First-principles data

Q: What does r2SCAN meta-GGA give for Se on O's site in monoclinic HfO2 (P21/c) (on the O site with 3 Hf neighbours at a mean 2.08 Å, net spin 0 μB at charge +6 and 1 μB at charge +5, in a metastable form at charge +5) (remark: it has rearranged away from the named sites; one charge is never the lowest (negative U); an unsure charge correction)?
A: The mass-weighted displacement ΔQ between the charge states (+6/+5) is 4.68 amu^½ Å and the largest displacement of an atom between the charge states (+6/+5) is 0.40 Å.